First-principles data

1. monoclinic ZrO2 (P2_1/c, monoclinic), pair made of Sc substituting for Zr and Cl substituting for O, charge +1, spin 1/2, on the O site with 3 Zr at a mean 2.09 Å, about C1 symmetry, nucleus: Sc with 6 O at 2.01 to 2.30 Å and 1 Cl at 2.41 Å, part of the defect, 2.3 Å from the atom with the most spin: r²SCAN on HSE06 geometries (remark: this charge is never the stable one) Voronoi spin population of the atom -0.007 electrons
2. Si, pair made of an interstitial O atom and a substitutional Se dopant, charge +1, spin 1/2, about Cs symmetry, nucleus: Si with 3 Si at 2.33 to 2.35 Å and 1 Se at 2.59 Å, with the most spin, mean of 2 alike: PBEsol on HSE06 geometries (remark: probably depends on the cell's size) Voronoi spin population of the atom 0.121 electrons